First-principles data

## Cu8Ru [I4/mmm]
r2SCAN+SOC results
mean atomic volume: 11.8 Å³ per atom